HfN (Fm-3m), interstitial P, P takes a site of N and pushes that atom out, under 1 bar each of PH3 and H2, if no compound forms by r2SCAN+rVV10 on rescaled r2SCAN geometries (remark: not checked against measurements; the small cell strains the interstitial, raising its energy) => log10 of the phosphorus solubility (atoms per host atom) at 100 °C -81.3, log10 of the phosphorus solubility (atoms per host atom) at 400 °C -44.7, log10 of the phosphorus solubility (atoms per host atom) at 800 °C -27.6
bare Al(111) substrate, ordered monolayer of the thiol C18H38S (R-SH → RS* + ½ H2, R = octadecyl), surface density 4.15 molecules per nm², 2 in each cell by rev-vdW-DF2 (remark: this kind of calculation missed its lab check; such changes were mostly too negative; a thicker slab binds a little more weakly) => work function change upon coating -0.95 eV
amorphous Ga2O3, O atom (bonded to 3 Ga; 3.44 Å from the defect) at interstitial H (charge -1; as H on metal; nearest metals Ga at 1.5 Å, Ga at 2.6 Å, Ga at 2.6 Å, Ga at 2.7 Å and Ga at 3.4 Å) by HSE06 on r2SCAN geometries (remark: such values missed their lab check; a learned potential made the glass; usually not the lowest form at this charge) => ¹⁷O NMR quadrupolar coupling parameter C_Q 5.42 MHz
polar Pca2₁ HfO2 with cation-site fractions of 3.12% Ca and 6.25% Nb, cell relaxed to zero stress, single Hf29Nb2CaO64 SQS, lowest-energy polarization inversion path found with no imposed uniformity, 32 f.u. by HSE06 on r2SCAN+rVV10 geometries => calculated bandgap energy (at the transition state) 4.72 eV
amorphous Zr2Al2O7, reaction Zr-O + NH3 → Zr-NH2 + H-O of one molecule with one Zr-O bond, at one 2.17 Å bond picked as typical, with the attacked Zr bonded to 8 O, and the leaving O to 1 Al and 2 Zr at angles of 97° and 112° to the bond by r2SCAN+rVV10 (remark: a learned potential made the glass; other bonds change too) => zero-point correction ΔE_ZPE for the intact molecule adjacent to the bond before reaction (vs. isolated molecule and pristine glass) 0.17 eV
gas-phase dissociation ZnHPh → ZnH + Ph by CCSD(T)//ωB97X-D3(BJ) (remark: not checked against measurements) => bond dissociation energy at 0 K 3.76 eV
clean (101)-oriented anatase-type TiO2 surface, F atom (bonded to Cl, and to Ti of the surface; one of 2 alike) of intact adsorbed ClF3, areal coverage of 0.86 per square nanometer by r2SCAN on r2SCAN+rVV10 geometries (remark: at best metastable, as a reacted form is lower) => Bader effective charge of fluorine in the ground state -0.52 e
CHC on nickel-terminated δ-Ni2Si(100) (axes b < a < c) with a pre-existing silicon coverage of 15.3 atoms per nm², 1.05 nm² of surface per periodic cell by rev-vdW-DF2 => minimum adsorbate–surface C–Si distance 1.87 Å, C–C bond length in the adsorbate 1.36 Å, C–H bond length in the adsorbate 1.10 Å
HfO2 (Pca21), N on O's site next to Zr on Hf's site, charge +3, at a 3-fold site of O, C1 symmetry, local vibrational mode: the highest of 2, mainly a stretch of O-N by r2SCAN meta-GGA => mode kinetic energy fraction on the defect N 0.62, mode kinetic energy fraction on O at 1.45 Å from the defect's N 0.27, mode kinetic energy fraction on O at 1.46 Å from the defect's N 0.09
a shorted capacitor of wurtzite Al0.67Sc0.33N (0001) between Pt(111) electrodes, 8 cation planes thick, ordered alloy with zigzag chains of the rarer cation, fcc Pt strained to fit the film, abrupt single-domain model, polarized from bottom to top, with one added H atom in the top electrode, one per 55 Å², neutral cell, planes counted from the interface that the polarization points away from by r2SCAN+rVV10 (remark: not checked against measurements) => out-of-plane polar cation–anion displacement in cation layer 7 0.51 Å, out-of-plane polar cation–anion displacement in cation layer 8 0.56 Å
polar orthorhombic (Pca21) Hf0.5Zr0.5O2 with Er on 6.25% of the cation sites and compensating vacancies on 1.56% of the O sites, (001) film at -2% biaxial strain, one quasi-random Hf15Zr15Er2O63 cell, uniform polarization reversal with the polar and spacer layers swapping roles by r2SCAN+rVV10 (remark: not checked against measurements) => activation barrier for ferroelectric switching 52.8 meV per formula unit, end-point energy difference of the switching path (final minus initial) at fixed dopant arrangement 22.0 meV per formula unit, ½ΔP on switching, c-axis component 54.8 μC cm⁻²
otherwise H-terminated GaN(0001), reaction H2O(g) + CH3* → OH* + CH4(g) (exchange with a surface group; the molecule's H atom bonds to the surface group's C atom, and the rest of the molecule stays on the surface) at a surface Ga atom, 0.75 ML H coverage, H on an adjacent Ga, 1.05 nm² surface cell by transition-state theory on RPBE//r2SCAN+rVV10 (remark: not checked against measurements) => log10(rate/s⁻¹) per free site from the gas at 1 Torr, 700 °C 1.0, log10(rate/s⁻¹) per free site from the gas at 1 Torr, 900 °C 1.3, log10(rate/s⁻¹) per free site from the gas at 1 Torr, 1100 °C 1.5, log₁₀ of the first-order rate constant for reaction from the adsorbed state, in s⁻¹, at 700 °C 8.8, log₁₀ of the first-order rate constant for reaction from the adsorbed state, in s⁻¹, at 900 °C 9.5, log₁₀ of the first-order rate constant for reaction from the adsorbed state, in s⁻¹, at 1100 °C 10.0
RhF6 on Si-precovered Rh(111) (9.9 Si/nm²), 1.01 nm² of surface per periodic cell by rev-vdW-DF2 (remark: this method missed its lab check on clean surfaces; an adsorbed state may be short-lived; it may split as it lands) => adsorption energy (negative values indicate binding) -7.37 eV, change in adsorption energy relative to the clean surface (positive = weaker binding) -3.29 eV
the reaction MoI4* → MoI3* + I* on Si-terminated tetragonal MoSi2(112) precovered with 7.3 H per nm², 1.24 nm² cell by rev-vdW-DF2 (remark: this method missed its lab check on clean surfaces' barriers; the surface itself rearranges; the layer rearranges into a higher form than its reference, and a lower one may exist) => TS energy vs. gas-phase reactant -2.00 eV
elementary step Al(CH3)2Cl* → Al(CH3)Cl* + CH3* on Al3Sc(111) (Al/Sc termination) precovered with 5.2 I per nm², 1.16 nm² of surface per periodic cell by RPBE//rev-vdW-DF2 (remark: the layer rearranges into a higher form than its reference, and a lower one may exist; any barrier to entering the layer is left out) => TS energy vs. gas-phase reactant 1.45 eV
SiH3N(CH3)2* → SiH2N(CH3)2* + H* on the Si-terminated Mo3Si(110) surface with 3.7 PF3/nm² preadsorbed, 1.35 nm² of surface per periodic cell by rev-vdW-DF2 (remark: this method missed its lab check on clean surfaces' barriers; the layer rearranges into a higher form than its reference, and a lower one may exist) => activation barrier relative to the adsorbed reactant 0.12 eV, TS energy vs. gas-phase reactant -1.28 eV, ΔEa,app (covered − clean), with gas-phase reference states 0.85 eV
solid Fe(C11H5F6N3)(hfac)2 (C11H5F6N3 has SMILES FC(F)(F)c1cc(C(F)(F)F)nc(-c2ccccn2)n1), molecular crystal in the P21/c structure, primitive cell of 4 formula units by r2SCAN+rVV10//rev-vdW-DF2 (remark: the same calculation in rev-vdW-DF2 missed its lab check on differences between like compounds) => electronic sublimation energy (no vibrational corrections) 192.3 kJ mol⁻¹, enthalpy of sublimation at 298 K, estimated as the static sublimation energy minus 2RT 187.3 kJ mol⁻¹
InGaZnO4:V (R3m, 11.1% substitution on the In site, [V] = 1.4×10²¹ cm⁻³), layered Ga/Zn ordering, periodically repeated neutral impurities of Cs symmetry, r2SCAN lattice of the pure host crystal, spin-orbit coupling not included by TASK on r2SCAN geometries (remark: not checked against measurements; another form is close in energy, and other methods may prefer it; the relaxation didn't fully converge; other states lie between the host-like edges) => calculated doping-induced band gap change between the host-like band edges 0.113 eV
4H-carborundum, substitutional B impurity at the Si site adjacent to a substitutional Mg impurity at the Si site, 4H structure, defect charge -1, electron spin 1, pair of quasicubic Si lattice sites, roughly C1 symmetry by r2SCAN on HSE06 geometries (remark: the ground state is unsure) => spin population summed over all B atoms -0.01 electrons, spin population summed over all C atoms 1.84 electrons, spin population summed over all Mg atoms 0.11 electrons, spin population summed over all Si atoms 0.06 electrons
adsorbate-free Ru(0001), band of the symmetric C-H stretch of CH3 bonded to N (4 modes per cell) at the reacting site after the step Ti(NMe2)4 → Ti(NMe2)3* + NMe2*, cell covering 1.0 square nanometres by r2SCAN+rVV10 (remark: such values missed their lab check in r2SCAN+rVV10; the product may have lower forms) => lowest harmonic normal-mode frequency within the band 2884 1/cm, ω_harm (highest mode of the band) 2916 1/cm
gaseous Co(CO)(NO)(thf), name: carbonyl(nitrosyl)(tetrahydrofuran)cobalt by G0W0@ωB97X-D3(BJ)//ωB97X-D3(BJ) (remark: not checked against measurements; spin-contaminated) => binding energy of the occupied level numbered 7 from the HOMO, degenerate sets counted once 8.6 eV, binding energy of the occupied level numbered 8 from the HOMO, degenerate sets counted once 9.5 eV, binding energy of the occupied level numbered 9 from the HOMO, degenerate sets counted once 11.3 eV, binding energy of the occupied level numbered 10 from the HOMO, degenerate sets counted once 11.4 eV, binding energy of the occupied level numbered 11 from the HOMO, degenerate sets counted once 13.2 eV, binding energy of the occupied level numbered 12 from the HOMO, degenerate sets counted once 13.3 eV
a-Ga-Zn-O (cation ratio Ga:Zn = 1:2), Zn atom (with a share of the trapped electrons; neighbours O at 2.01, 2.14 and 2.19 Å; nearest metal Zn at 2.46 Å; 1.97 Å from the defect) at an O vacancy (charge 0; the missing O was bonded to 4 Zn; nearest metals Zn at 1.7 Å, Zn at 1.8 Å, Zn at 2.0 Å, Zn at 3.1 Å and Zn at 3.3 Å) by HSE06 on r2SCAN geometries (remark: such values missed their lab check; a learned potential made the glass) => ⁶⁷Zn quadrupole coupling C_Q (eQV_zz/h) 31.3 MHz, EFG asymmetry parameter η 0.73
the reactant complex of the gas-phase addition MoO2Cl2 + HCOOH → MoO(HCOO)(OH)Cl2, singlet by r2SCAN-D4//ωB97X-D3(BJ) (remark: not checked against measurements) => enthalpy change from the free reactants at 298 K -49.3 kJ mol⁻¹
amorphous InGaZnO4 (cooled at 3 K/ps), Zn atom (bonded to 5 O; 3.79 Å from the defect) at an O vacancy (charge +2; the missing O was bonded to 2 In, 1 Ga and 1 Zn; nearest metals Zn at 2.3 Å, Ga at 2.3 Å, In at 2.4 Å, In at 2.4 Å and Zn at 3.7 Å) by LAK on r2SCAN geometries (remark: such values missed their lab check; a learned potential made the glass) => ⁶⁷Zn quadrupole coupling C_Q (eQV_zz/h) -34.8 MHz